orthorhombic CuRb3O2F2 (space group Pmma, No. 51), (001)-oriented surface | r2SCAN+rVV10 | surface energy γ: 0.17 J m-2
Cs2CdSn (space group P42/m), (103) surface | r2SCAN+rVV10 | surface energy γ: 0.36 J m-2
L10 CuNi (space group P4/mmm, No. 123), (101)-oriented surface | r2SCAN | surface energy γ: 1.81 J m-2
KPbAs (space group Pnma), (103) surface | r2SCAN+rVV10 | surface energy γ: 0.39 J m-2
triclinic NbTlI3BrCl2 (space group P1, No. 1), (10-1)-oriented surface | r2SCAN+rVV10 | surface energy γ: 0.17 J m-2
hexagonal Os3Sc3Ge2B (space group P-62m, No. 189), (11-21)-oriented surface | r2SCAN | surface energy γ: 2.12 J m-2
hexagonal WTiAs2 (space group P-6m2, No. 187), (10-10)-oriented surface | PBEsol | surface energy γ: 1.68 J m-2
monoclinic Ru2ZrY4N (space group C2/c, No. 15), (310)-oriented surface | r2SCAN | surface energy γ: 1.44 J m-2
NaTi2SbO6 (space group R3), (02-21) surface | r2SCAN | surface energy γ: 0.78 J m-2
orthorhombic CaBaSi (space group Pnma, No. 62), (100)-oriented surface | r2SCAN | surface energy γ: 0.58 J m-2
rhombohedral Sn2K4Sb2BrCl (space group R3m, No. 160), (10-14)-oriented surface | r2SCAN+rVV10 (remark: may be polar) | surface energy γ: 0.45 J m-2
rhombohedral NaKCl2 (space group R-3m, No. 166), (21-34)-oriented surface | r2SCAN+rVV10 | surface energy γ: 0.32 J m-2
CsNaY3(O2)F9 (space group Ama2), (100) surface | r2SCAN+rVV10 | surface energy γ: 0.65 J m-2
tetragonal NiNb2 (space group I4/mcm, No. 140), (321)-oriented surface, ISPIN = 1 | r2SCAN | surface energy γ: 2.53 J m-2
tetragonal Tc4VSi3 (space group I4/mcm, No. 140), (110)-oriented surface | r2SCAN | surface energy γ: 2.18 J m-2
cubic NaB12 (space group Fm-3m, No. 225), (111)-oriented surface | r2SCAN | surface energy γ: 1.50 J m-2